DFT results

According to r2SCAN, the (100) surface of BaB4O7 (space group Pnma) (ending in 2 O over 2 B) has a theoretical electronic band gap of the surface of 4.67 eV.